HSE gives the (110) facet of Rb4HfTe4 [I-42m, #121] (5.2 Å thin film) a calculated bandgap energy of 2.5 eV. SOGGA predicts that dolerophanite (Cu2SO5) (remark: doubtful: it includes the strain energy of another functional's geometry) has an enthalpy of formation of -1.0 eV/atom. Measurements on it find a formation enthalpy of -223.8 kcal/mol (single crystal, 298 K). HSE predicts that BaPb2F5I [P4/nmm, #129] has a calculated bandgap energy of 4.0 eV. r2SCAN+SOC gives L12 Pt3Ag (remark: doubtful) a Fermi-surface average of vF of 3.590 10⁵ m/s. r²SCAN gives Ta2NbW2Mo2 [Amm2, #38] an enthalpy of formation of -0.1 eV/atom. HSE gives Ti substituting for Ga in alpha-Ga2O3 [R-3c] (1 in 16) a calculated widest band gap in the vicinity of the Fermi level of 3.299 eV, a calculated occupied-unoccupied gap of 1.472 eV, a total magnetic moment per cell of 1 Bohr magnetons and a largest atomic spin magnetic moment of 0.886 Bohr magnetons. Measurements on undoped Ga2O3 (α, corundum, R-3c) find a band gap of 5.1 eV. HISS+SOC predicts that BaSrMgAs2 [Cmc2_1, #36] has a calculated lowest direct band-gap energy E_dir of 1.951 eV and a directionally averaged hole effective mass (harmonic mean) of 0.439 m0. r²SCAN predicts that Zr6Ga2P [P-62m, #189] has a crystallographic density Dx of 6.614 g/cm^3, a nearest-neighbor distance averaged over all atoms of 2.797 angstrom, a unit-cell parameter a of 7.461 angstrom, a unit cell dimension c of 3.738 angstrom and an average distance between Ga and its 9 nearest neighbours of 2.912 angstrom. GGA-PBEsol predicts that the (001) facet of FeAuZn [P4/nmm, #129] (9.5 Å thin film) has a density of states within about 0.2 eV of the Fermi energy of 0.699 states/eV per atom, a DOS spin polarization near EF of -31.30 % and a largest atomic spin magnetic moment of 2.229 Bohr magnetons. GGA-PBEsol predicts that the (0001) facet of Ta2Nb5 [R-3m, #166] (6.6 Å thin film) has a density of states within about 0.2 eV of the Fermi energy of 1.075 states/eV per atom. r²SCAN predicts that a (111)-cut slab of Mg8SiSn3 (approx. thickness 12 Å, Zn instead of the outermost Mg) has a valence band maximum below the vacuum level of 4.5 eV. PET-MAD-S 1.6+D3(BJ) (machine-learned potential) predicts that the (10-10) facet of Cs2SnCl6 [P-3m1, #164] (18.7 Å thin film) has a surface energy per unit area of 0.2 J/m2.